First-principles data

| formula | symmetry | system | functional | result |
|---|---|---|---|---|
| MgBeSe2 | I-42d, No. 122 | - | PBEsol, with HSE06's band energies | acoustic-phonon contribution to the hole resistivity, to the nearest 5% 10 %; τm (holes) 28 fs; μh along c (tetragonal, trigonal or hexagonal) 63 cm2/V·s; mobility of holes along the most favourable axis, computed using full matrix elements 63 cm2/V·s; magnitude of the thermoelectric power α for hole doping of 10¹⁸ cm⁻³ within that model 450 μV K⁻¹; hole density-of-states effective mass (HSE06 bands) 0.85 mₑ |
| chalcopyrite-type CuPN2 | - | - | PBEsol, with HSE06's band energies | acoustic-phonon contribution to the hole resistivity, to the nearest 5% 5 %; τm (holes) 18 fs; μh along c (tetragonal, trigonal or hexagonal) 8 cm2/V·s; mobility of holes along the most favourable axis, computed using full matrix elements 12 cm2/V·s; magnitude of the thermoelectric power α for hole doping of 10¹⁸ cm⁻³ within that model 690 μV K⁻¹; hole density-of-states effective mass (HSE06 bands) 7.18 mₑ |
| AgMg2AlTe4 | I-42m, No. 121 | - | PBEsol, with HSE06's band energies | acoustic-phonon contribution to the hole resistivity, to the nearest 5% 5 %; τm (holes) 32 fs; μh along c (tetragonal, trigonal or hexagonal) 95 cm2/V·s; mobility of holes along the most favourable axis, computed using full matrix elements 95 cm2/V·s; magnitude of the thermoelectric power α for hole doping of 10¹⁸ cm⁻³ within that model 430 μV K⁻¹; hole density-of-states effective mass (HSE06 bands) 0.75 mₑ |
| AgMg2InTe4 | I-42m | carriers: holes | PBEsol, with HSE06's band energies | acoustic-phonon contribution to the hole resistivity, to the nearest 5% 10 %; hole density-of-states effective mass (HSE06 bands) 1.02 mₑ |
| Tl2PbZrSe4 | C2/c, No. 15 | - | PBEsol, with HSE06's band energies | acoustic-phonon contribution to the hole resistivity, to the nearest 5% 0.00 %; τm (holes) 25 fs; mobility of holes along the most favourable axis, computed using full matrix elements 190 cm2/V·s; magnitude of the thermoelectric power α for hole doping of 10¹⁸ cm⁻³ within that model 340 μV K⁻¹; hole density-of-states effective mass (HSE06 bands) 0.32 mₑ; hole mobility weighted by the density-of-states effective mass to the power 3/2 26 cm2/V·s |
| CaGeF6 | Fm-3m, No. 225 | - | PBEsol, with HSE06's band energies | acoustic-phonon contribution to the hole resistivity, to the nearest 5% 0.00 %; τm (holes) 2 fs; mobility of holes along the most favourable axis, computed using full matrix elements 0.0 cm2/V·s; magnitude of the thermoelectric power α for hole doping of 10¹⁸ cm⁻³ within that model 790 μV K⁻¹; hole density-of-states effective mass (HSE06 bands) 16.42 mₑ; hole mobility weighted by the density-of-states effective mass to the power 3/2 33 cm2/V·s |
| AgAl3P2Te2 | P-4m2, No. 115 | - | PBEsol, with HSE06's band energies | acoustic-phonon contribution to the hole resistivity, to the nearest 5% 5 %; τm (holes) 15 fs; μh along c (tetragonal, trigonal or hexagonal) 0.0 cm2/V·s; mobility of holes along the most favourable axis, computed using full matrix elements 61 cm2/V·s; magnitude of the thermoelectric power α for hole doping of 10¹⁸ cm⁻³ within that model 560 μV K⁻¹; hole density-of-states effective mass (HSE06 bands) 3.16 mₑ |
| ZnBeSe2 | I-42d, No. 122 | - | PBEsol, with HSE06's band energies | acoustic-phonon contribution to the hole resistivity, to the nearest 5% 10 %; τm (holes) 33 fs; μh along c (tetragonal, trigonal or hexagonal) 92 cm2/V·s; mobility of holes along the most favourable axis, computed using full matrix elements 92 cm2/V·s; magnitude of the thermoelectric power α for hole doping of 10¹⁸ cm⁻³ within that model 450 μV K⁻¹; hole density-of-states effective mass (HSE06 bands) 0.88 mₑ |